DFT results

DFT-r2SCAN run on RuTcY(112) (#63) finished: E_vac − E_F = 3.33 eV
DFT-r2SCAN run on Li3N4Nb2(0001) (#166) finished: E_vac − E_F = 2.62 eV
DFT-r2SCAN run on Hg4MgNaPd3(0001) (#191) finished: E_vac − E_F = 3.59 eV
DFT-r2SCAN run on AuO2(221) (#136) finished: E_vac − E_F = 7.10 eV
DFT-r2SCAN run on As2CoFe2P4(001) (#2), spin-restricted finished: E_vac − E_F = 5.07 eV
DFT-r2SCAN run on B2CoFe5(110) (#38) finished: E_vac − E_F = 4.97 eV
DFT-r2SCAN run on B2 AlCo(110) finished: E_vac − E_F = 4.99 eV
DFT-r2SCAN run on Ge2Ti(0001) (#180) finished: E_vac − E_F = 4.09 eV
DFT-r2SCAN run on Ti3Mn3GaGe2 (P-62m), (20-21) surface finished: E_vac − E_F = 4.24 eV
DFT-r2SCAN run on La3Al4O7 (I4/mmm), (103) surface finished: E_vac − E_F = 2.17 eV
DFT-r2SCAN run on B8CoCr(011) (#10) finished: E_vac − E_F = 5.05 eV
DFT-r2SCAN run on CNZr4(110) (#109) finished: E_vac − E_F = 3.14 eV
DFT-PBEsol run on YNiZnSi2 (I-4m2), (112) surface, no spin finished: E_vac − E_F = 4.45 eV
DFT-r2SCAN run on DyAlB4 (Pbam), (211) surface finished: E_vac − E_F = 4.01 eV
DFT-PBEsol run on Si2Ta(001) (#139) finished: E_vac − E_F = 4.16 eV [expt.: Si2Ta (P6222): work function 4.71 eV (298 K)]
DFT-r2SCAN run on BDy3Pb(310) (#221) finished: E_vac − E_F = 3.09 eV
DFT-r2SCAN run on RuBe3 (Pmmn), (012) surface finished: E_vac − E_F = 5.03 eV
DFT-r2SCAN run on CTa(01-15) (#166) finished: E_vac − E_F = 3.34 eV [expt.: CTa (Fm-3m): work function 3.7 eV (in vacuum, approximate)]
DFT-r2SCAN run on BPt2(100) (#136) finished: E_vac − E_F = 5.12 eV
DFT-r2SCAN run on AlGa2Li4(11-20) (#166) finished: E_vac − E_F = 3.76 eV
DFT-r2SCAN run on BiIr3Sn2(10-11) (#189) finished: E_vac − E_F = 4.67 eV
DFT-r2SCAN run on CoGe2 (Fm-3m), (110) surface, no spin finished: E_vac − E_F = 4.78 eV
DFT-r2SCAN run on BiIrTe6(41-50) (#148) finished: E_vac − E_F = 5.14 eV
DFT-r2SCAN run on Ti4N3 (C2/m), (201) surface finished: E_vac − E_F = 3.35 eV
DFT-r2SCAN run on 1T-CS2Ta2(0001) (#164) finished: E_vac − E_F = 5.56 eV
DFT-r2SCAN run on V3ON (R-3), (10-14) surface finished: E_vac − E_F = 3.52 eV
DFT-r2SCAN run on Ca2LiPd3(20-25) (#166) finished: E_vac − E_F = 2.91 eV
DFT-r2SCAN run on BSc2SeSi(11-24) (#187) finished: E_vac − E_F = 3.63 eV
DFT-r2SCAN run on Os2PrSi2(001) (#139) finished: E_vac − E_F = 2.13 eV
DFT-PBEsol run on HfNb3TcTi(100) (#99) finished: E_vac − E_F = 3.88 eV
DFT-r2SCAN run on FeCoAl (P3m1), (11-20) surface finished: E_vac − E_F = 4.66 eV
DFT-r2SCAN run on GaLiPd2(100) (#139) finished: E_vac − E_F = 4.04 eV